Simulation summary

## hexagonal Ta2PtC (P6_3/mmc)
r²SCAN results
bulk modulus: 270 GPa

## rhombohedral Te3Se3 (R3)
r²SCAN results
electronic permittivity by r2SCAN: 18.01

## CuGa2 (Fm-3m)
r²SCAN, from the optical spectrum results
plasma energy of the free electrons: 9.13 eV

## Ca2Pb (Pnma), temperature: 600
derived from AMSET without the carriers' screening of phonons (r²SCAN's bands fitted to HSE06's, with spin-orbit coupling), and from the phonons' Boltzmann equation (r²SCAN) results
peak figure of merit with electrons at 600 K for the calculated lattice: 1.18

## CaMgN (C2/m)
r²SCAN results
net magnetic moment: 0.0 μB per atom

## rhombohedral NaTaO3 (R3c)
r²SCAN, for one domain at 0 K results
size of the longitudinal piezoelectric coefficient d along c: 25.5 pC/N

## orthorhombic KPbBi (Pnma)
r²SCAN+rVV10 results
shear modulus: 3 GPa
Young's modulus: 10 GPa

## La5Bi2O6 (I4/mmm)
r²SCAN results
contrast of the reflectance between polarisations at 633 nm: 24 points
mean ε2 of the transitions between bands from 800 to 2500 nm: 1.1
mean absorption of a small sphere in water from 700 to 1350 nm: 29.9 μm² per μm³
mean absorption of a small sphere in water from 400 to 700 nm: 6.0 μm² per μm³